crystal, symmetry, system, method, remark, result, observed
CdNaKSe₂, I4̄m2, -, PET-OMAD-S (machine-learned potential), without LO-TO splitting, highest Γ-point phonon frequency 247 cm^-1, -
CrTa₃, P4/mmm, (100)-plane biaxial strain: +1%, PBEsol, -, electronic density of states near the Fermi level (within about 0.2 eV) 1.223 states/eV per atom; mean carrier speed at the Fermi energy 4.370 10⁵ m/s; E_strained − E_unstrained 2.390 meV per atom; mean in-plane stress (negative in compression) 2.208 GPa, -
AlTi₃Co₄, Im3̄m, in the unit cell of Co₄Ti₃Fe, WC, -, electronic density of states near the Fermi level (within about 0.2 eV) 0.795 states/eV per atom; spin polarization near EF 35.46 %; highest spin magnetic moment among all atomic sites 0.714 μ_B, -
hexagonal yttrium disilicide, -, -, SevenNet-0 (machine-learned potential), -, min. optical phonon freq. at Γ (imag. as negative) -51.74 cm^-1, -
CdSnSeTe, P4mm, -, MS1, -, E_f -0.32 eV/atom, -
NaMnCl3, R-3, -, SCAN, doubtful: it includes the strain energy of another functional's geometry, E_f -1.79 eV/atom, "formation enthalpy -214.5 kcal/mol (298 K, solution calorimetry)"
TlCr₂, I4/mmm, -, PBEsol, -, bulk modulus B0 168 GPa, -
In₂YKI₂Cl₄, P1, -, BEEF-vdW, -, theoretical E_gap 3.30 eV, -